- adsorbate-free Y$_2$O$_3$(111) (bixbyite), ligand transfer O* + PCl3 → O-PCl2* + Cl*, which hands Cl to a top Y atom (originally bonded to 5 O), 1.94 nm² cell: ωB97M-V//r²SCAN+rVV10 (remark: not checked against measurements; a barrierless path may exist; a lower path may exist; the ligand ends on another atom) activation barrier relative to the adsorbed state 0.18 eV, transition-state energy vs. reactants at infinite separation -0.77 eV, reverse activation energy 3.01 eV, overall activation barrier (maximum energy increase from any state to a subsequent one) 0.18 eV
- β-ZrF4(-111), ligand transfer F* + In(CH3)3 → CH3* + InF(CH3)2, which hands CH3 to a top Zr atom (originally bonded to 6 F), 1.80 nm² cell: ωB97M-V//r²SCAN+rVV10 (remark: r2SCAN+rVV10 missed its lab check on barriers; a higher saddle may lie on the way; a ligand has nearly transferred in the adsorbed state; a lower path may exist; the barrier may be largely the molecule's release from another site; the saddle may be that of another motion) activation barrier relative to the adsorbed state 0.51 eV
- diamond(111):H at one monolayer, one H bonded to each outermost C atom, etch step (*C)3CH + HF(g) → (*C)3CF + H2(g) (HF replacing H), 0.88 nm² cell: r²SCAN+rVV10 (remark: this method missed its lab check on barriers) activation barrier relative to the adsorbed reactants 3.48 eV, relative TS energy (separated reactants = 0) 3.35 eV, reverse activation energy relative to the adsorbed products 2.78 eV, overall activation energy (maximum energy rise from any state to any later state, desorption included) 3.48 eV
- α-cristobalite SiO2(101) with 4.9 single silanols per nm², reaction O-GaMe2* + MeNH2 → O-GaMe(NHMe)* + CH4 (co-reactant's ligand exchange; following O-H* + GaMe3 → O-GaMe2* + CH4; the grafted Ga is bonded to one O and one OH of the surface), 1.63 nm² cell: HSE06-D3(BJ)//r²SCAN+rVV10 with a CCSD(T) cluster correction (remark: r2SCAN+rVV10 missed its lab check on barriers) energy barrier relative to the adsorbed reactants 1.53 eV, relative energy of the TS (separated reactants = 0) 0.30 eV, reverse activation energy relative to the adsorbed products 0.75 eV
- pristine (001) facet of monoclinic-phase ZrO$_2$, etch step HF(g) → F (on 1 Zr) + H (on 1 O), with the surface's Zr-O formed, and Zr-O parted (HF splitting its H-F bond, starting over Zr and O), 1.07 nm² cell: r²SCAN+rVV10 (remark: not checked against measurements; no saddle was found; the surface is metastable, as it has a lower form) kinetic barrier from the starting point of the reaction pathway 0.00 eV
- β-Si$_3$N$_4$(0001) with F and NH coverages of 6.0 and 6.0 nm⁻², respectively, ligand transfer F* + SiCl2(CH3)2 → Cl* + SiFCl(CH3)2, which hands Cl to a top Si atom (originally bonded to 3 N and 1 F), 1.50 nm² cell: ωB97M-V//r²SCAN+rVV10 (remark: r2SCAN+rVV10 missed its lab check on barriers) activation barrier relative to the adsorbed state 2.17 eV, transition-state energy vs. reactants at infinite separation 1.72 eV, reverse activation energy from the adsorbed products 2.13 eV, overall energy barrier, desorption included (largest energy rise from any state to any later state) 2.17 eV
- dimerized Si(100)-(2×1) with one terminal Si-H bond per dimer atom, etch step (*Si)2(*SiH)SiI + HI(g) → (*Si)(*SiH)SiI2 + *SiH (HI breaking the Si-Si back bond), 1.18 nm² cell: HSE06-D3(BJ)//r²SCAN+rVV10 (remark: r2SCAN+rVV10 missed its lab check on barriers; a lower path may exist) activation barrier relative to the adsorbed reactants 1.57 eV, relative TS energy (separated reactants = 0) 1.29 eV, reverse activation energy 0.34 eV, overall reaction barrier, taken as the greatest climb from any state to one after it 1.57 eV
- hydroxylated α-Al2O3(0001), with 15.3 bridging OH per nm², reaction O-H* + SnMe4 → O-SnMe3* + CH4 (first ligand exchange), 1.37 nm² cell: r²SCAN+rVV10 (remark: this method missed its lab check on barriers) energy barrier relative to the adsorbed reactants 1.79 eV, relative energy of the TS (separated reactants = 0) 1.28 eV, reverse activation energy relative to the adsorbed products 2.44 eV, overall activation energy (maximum energy increase from any state to any later state, including desorption) 1.79 eV
- otherwise clean InN(11$\bar{2}$0) surface, reaction NH3(g) + C2H5* → NH2* + C2H6(g) (exchange with a surface group; the molecule's H atom bonds to the surface group's C atom, and the rest of the molecule stays on the surface) at a surface In atom, a neighbouring N bears H, 1.40 nm² cell: r²SCAN+rVV10 (remark: not checked against measurements; the barrier may be largely the molecule's release from another site) activation barrier relative to the adsorbed state 1.76 eV, saddle-point energy relative to the separated reactants 0.09 eV, reverse activation energy from the adsorbed products 0.44 eV
- Ge(100)-(2×1), with one H on each dimer atom, reaction Ge-H* + BCl3 → Ge-Cl* + BHCl2 (ligand's swap with surface hydrogen), 1.28 nm² cell: r²SCAN+rVV10 (remark: not checked against measurements) activation barrier relative to the adsorbed state 0.47 eV, saddle-point energy relative to the separated reactants 0.17 eV, reverse activation energy from the adsorbed products 0.53 eV, overall activation energy, largest rise from any state to a later one, with desorption included 0.47 eV
- hydroxylated m-HfO$_2$($\bar{1}$11) (2.3 terminal OH nm⁻², 2.3 bridging OH nm⁻²), reaction O-H* + O-Ga(OH)2* → (O)2Ga(OH)* + H2O (condensation; following O-H* + GaMe3 → O-GaMe2* + CH4 and then O-GaMe2* + H2O → O-GaMe(OH)* + CH4 and then O-GaMe(OH)* + H2O → O-Ga(OH)2* + CH4; the grafted Ga is bonded to one O and one OH of the surface), 1.31 nm² cell: RPBE//r²SCAN+rVV10 (remark: not checked against measurements) activation energy barrier (E$_a$) 1.34 eV, reverse activation energy from the adsorbed products 0.23 eV, overall activation energy, largest rise from any state to a later one, with desorption included 1.79 eV
- InAs(110) surface without adsorbates, reaction AsH2C(CH3)3(g) → AsHC(CH3)3* + H* (dissociative adsorption; AsHC(CH3)3 goes to the In atom and H to the As atom) at two bonded surface atoms (bare In and bare As), 1.57 nm² cell: ωB97M-V//r²SCAN+rVV10 (remark: r2SCAN+rVV10 missed its lab check on barriers) activation barrier relative to the adsorbed state 1.59 eV, saddle-point energy relative to the separated reactants 0.60 eV, reverse activation energy 1.46 eV